Mg$_3$Cu$_2$In (P4/mmm), on the lattice of Mg3Pd2In | DFT-r2SCAN | average nearest-neighbour interatomic distance 2.795 Å | Cu-site bond length averaged over the 13 nearest neighbours 2.887 Å
AgCuHgPbTe4 (I-4), on the lattice of AgCuHgGeTe4 | DFT-r2SCAN | average nearest-neighbour interatomic distance 2.604 Å | Pb-site bond length averaged over the 4 nearest neighbours 2.858 Å
PdP$_2$O$_6$ (Pmna), +3% uniaxial strain along [100], other dimensions held | DFT-HSE06 | average nearest-neighbour interatomic distance 1.572 Å | d$_{min}$(O–first shell) 1.492 Å | maximum first-shell O–neighbour separation r$_{max}$ 1.593 Å
ZnPbHg$_2$SeTe$_3$ (Pmm2), on the lattice of ZnCdHg2SeTe3 | DFT-HSE06 | average nearest-neighbour interatomic distance 2.668 Å | Pb-site bond length averaged over the 4 nearest neighbours 3.036 Å
Er$_3$As$_2$S (P$\bar{3}$m1), on the lattice of Sc3As2S | DFT-PBEsol | average nearest-neighbour interatomic distance 2.653 Å | Er-site bond length averaged over the 6 nearest neighbours 2.664 Å
Ga$_2$AsSb (Cm), +3% uniaxial strain along [100], other dimensions held | DFT-r2SCAN | average nearest-neighbour interatomic distance 2.530 Å | d$_{min}$(Sb–first shell) 2.631 Å | maximum first-shell Sb–neighbour separation r$_{max}$ 2.686 Å
InAl$_2$P$_3$ (Imm2), on the lattice of InAl2As3 | DFT-PBEsol | average nearest-neighbour interatomic distance 2.477 Å | P-site bond length averaged over the 4 nearest neighbours 2.518 Å
tungstic oxide (P$\bar{4}$2$_1$m), +1.5% biaxial strain in the (001) plane, other dimensions held | DFT-PBEsol | average nearest-neighbour interatomic distance 1.797 Å | d$_{min}$(W–first shell) 1.789 Å | maximum first-shell W–neighbour separation r$_{max}$ 2.103 Å